Computed values

Heusler Co2MnSi [Fm-3m] was studied in LDA, where its DOS near EF (about ±0.2 eV) equals 0.365 states/eV per atom, its average Fermi velocity equals 4.391 10⁵ m/s, its spin polarization around the Fermi energy equals 59.59 %, its Hill-averaged shear modulus GH equals 121.5 GPa, its VRH Young's modulus equals 315.9 GPa and its C11 equals 367.2 GPa.
Within GFN1-xTB (tight binding), WSSe [P-3m1] (+1.2% equibiaxial strain in (0001)) is found to have a strain-induced change in total energy of 3.425 meV atom⁻¹ and an average in-plane normal stress (+ tensile, − compressive) of 2.508 GPa.
ordered Cd0.5Zn0.5O [P3m1] (+1.2% equibiaxial strain in (0001)) was studied in PBEsol, where its relative change in the (0001) interplanar spacing equals -1.184 %.
Within PBEsol, MnNi2Sb [P4/mmm] (P4/mmm order with 67% unlike pairs) is found to have a DOS near EF (about ±0.4 eV) of 0.763 states/eV per atom, a spin polarization around the Fermi energy of -15.99 % and a max. atomic spin moment ms of 2.601 μB.
Within rev-vdW-DF2, Ti3Ta3Al2C4 [P-3m1] is found to have a volume per atom of 12.9 Å^3/atom.
Within PBEsol, a sheet of SnCuO2 (remark: doubtful) is found to have an electron work function of 5.24 eV.
Within AM05, Cu3In2AlO6 [C2/m] (P = 3 GPa) (remark: doubtful) is found to have a hole effective mass (harmonic mean over directions) of 3.685 m_e.
Within GW (G₀W₀@PBEsol), ordered CsCl0.5I0.5 [R-3m] is found to have a calculated smallest direct gap of 6.360 eV.
GeSSe [P2_1/m] was studied in PBE+D3(BJ), where its compression modulus equals 39 GPa.
Within PBE, CaTi4Se8 [R-3m] is found to have a calculated band gap of 0.00 eV.
MgVAsO6 [Cm] was studied in optB88-vdW, where its volume per atom equals 11.4 Å^3/atom.
PbSnP2 [P3m1] was studied in GW (G₀W₀@PBE), where its calculated smallest direct gap equals 1.328 eV.
HfTa3N4 [R-3m] (at 2 GPa) was studied in PBE, where its DOS near EF (about ±0.2 eV) equals 0.394 states/eV per atom.
Within optB88-vdW, ordered Zr0.5Hf0.5C [Pmmn] (cell parameters taken from ZrTiC2) is found to have a calculated band gap of 0.00 eV.
Within PBE, δ-AuSn [P63/mmc] is found to have a DOS near EF (about ±0.2 eV) of 0.334 states/eV per atom and an average Fermi velocity of 11.48 10⁵ m/s.
MgMn4S6 [R-3] was studied in PBE (remark: doubtful: it includes the strain energy of another functional's geometry), where its E_form equals -0.74 eV per atom.